clean amorphous HfO2, reaction [C6H6N]* + Ru(tmm)(CO)3 → [C6H6N]Ru(tmm)(CO)2* + CO (Ru(tmm)(CO)3 = tricarbonyl(trimethylenemethane)ruthenium) at a full inhibitor layer of aniline (bound by aniline → C6H6N* + H*; 1.7 per nm²), less one molecule per cell,, in-plane cell area 1.19 nm² / r2SCAN+rVV10 (remark: not checked against measurements; an unconfirmed saddle; one patch of a glass that a learned potential made; the reference layer relaxed to a lower form) / transition-state energy (relative to the separated reactants): 0.53 eV / activation barrier (from the adsorbed state): 1.65 eV
amorphous SiO2 with 4.1 OH/nm², reaction [C8H18O3P]* + Ru(tmm)(CO)3 → [C8H18O3P]Ru(tmm)(CO)2* + CO (Ru(tmm)(CO)3 = tricarbonyl(trimethylenemethane)ruthenium) at a full inhibitor layer of octylphosphonic acid (bound by OctPO3H2 + OH* → PC8H18O3* + H2O; 4.1 per nm²), 1.45 nm² surface unit cell, gas-phase pressure of 10 Pa / transition-state theory on HSE06-D3(BJ)//r2SCAN+rVV10 (remark: not checked against measurements; from a constrained structure, not a true saddle; one patch of a glass that a learned potential made; the final products' energy is unknown; the slab has a lower form; with estimated vibrations) / log10 of the net rate per site in s⁻¹, ignoring competing reactions (150 °C): -51.3 / log10 of the net rate per site in s⁻¹, ignoring competing reactions (250 °C): -41.8 / log10 of the net rate per site in s⁻¹, ignoring competing reactions (350 °C): -35.4